At the DFT (LDA) level, ordered CdAl2Se1.5S2.5 [Cm, no. 8] shows an electron band mass of 0.24 m0. At the PBE+D4+U level, Zn8SeS6O [F-43m, no. 216] shows an electron band mass of 0.21 m0. At the WC level, Ag2LiBr3 [Cmmm, no. 65] shows an electron band mass of 0.21 m0. According to DFT (r2SCAN), ordered Mg0.3Cd0.5Zn0.2S0.6Se0.4 [P1, no. 1] has an electron band mass of 0.18 m0.